Simulation summary

- low-density amorphous structure of InGaZnO4 at 5.53 grams per cubic centimetre, Zn atom (bonded to 4 O; 3.22 Å from the defect) at an O vacancy holding one H (charge +1; as H on metal; the missing O was bonded to 2 In and 1 Ga; nearest metals Ga at 2.0 Å, In at 2.1 Å, In at 2.7 Å, Ga at 3.0 Å and Zn at 3.3 Å): r²SCAN (remark: such values missed their lab check; a learned potential made the glass; the sign means little, as η is near 1) C_Q(⁶⁷Zn) -18.0 MHz, EFG asymmetry parameter η 0.91